DFT results

With rev-vdW-DF2, we obtain for trigonal W2SSe2Te (#156) (P3m1 configuration, 13% heteroatomic pairs) (remark: doubtful: a label or description may not fit the structure that was computed) a total energy minus that of the P3m1 configuration in which 22% of pairs are unlike of -5.597 meV/atom.